Simulation summary

r²SCAN gives an O atom (bonded to 1 Ga and 2 Zn; 3.64 Å from the defect) at interstitial H (charge -1; as a hydroxyl; nearest metals Zn at 2.3 Å, Zn at 2.4 Å, In at 3.0 Å, Ga at 3.0 Å and In at 3.0 Å) in amorphous InGaZnO4 (cooled at 270 K/ps) (remark: not checked against measurements; a learned potential made the glass; metals trap two of the electrons, and in HSE06 such forms are almost never as stable as charge +1; without the cell's charged background, about 0.2 eV higher per unit of positive charge; with the core hole its sign may differ) an initial-state O 1s binding-energy shift (relative to its element's mean in the defect-free film) of -0.28 eV and an initial-state O 1s binding-energy shift (relative to the same atom without the defect) of -0.45 eV.

r²SCAN gives an O atom (bonded to 1 In and 2 Ga; 3.05 Å from the defect) at interstitial H (charge +1; as a hydroxyl; nearest metals Ga at 2.5 Å, In at 2.6 Å, Ga at 2.6 Å, Ga at 2.7 Å and In at 2.8 Å) in amorphous ternary oxide containing indium and gallium in a mole ratio of 1 to 1 (remark: not checked against measurements; a learned potential made the glass; includes a lasting rearrangement of the glass; without the cell's charged background, about 0.2 eV higher per unit of positive charge; with the core hole its sign may differ) an initial-state O 1s binding-energy shift (relative to its element's mean in the defect-free film) of 0.24 eV and an initial-state O 1s binding-energy shift (relative to the same atom without the defect) of -0.07 eV.

r²SCAN gives an O atom (bonded to 1 Ga and 3 Zn; 3.71 Å from the defect) at an O vacancy (charge 0; the missing O was bonded to 1 Ga and 2 Zn; nearest metals Zn at 1.3 Å, Ga at 1.6 Å, Ga at 2.8 Å, Zn at 2.9 Å and Zn at 3.4 Å) in amorphous In-Ga-Zn oxide (In:Ga:Zn = 1:3:6) (remark: not checked against measurements; a learned potential made the glass; with the core hole its sign may differ) an initial-state O 1s binding-energy shift (relative to its element's mean in the defect-free film) of 0.44 eV and an initial-state O 1s binding-energy shift (relative to the same atom without the defect) of -0.01 eV.

r²SCAN gives an O atom (bonded to 3 In and 1 Zn; 2.69 Å from the defect) at interstitial H (charge -1; as H on metal; nearest metals Zn at 1.7 Å, In at 1.9 Å, In at 2.7 Å, In at 3.3 Å and Ga at 3.3 Å) in amorphous In-Ga-Zn oxide (In:Ga:Zn = 5:1:3) (remark: not checked against measurements; a learned potential made the glass; usually not the lowest form at this charge; without the cell's charged background, about 0.2 eV higher per unit of positive charge; with the core hole its sign may differ) an initial-state O 1s binding-energy shift (relative to its element's mean in the defect-free film) of 0.03 eV and an initial-state O 1s binding-energy shift (relative to the same atom without the defect) of -0.25 eV.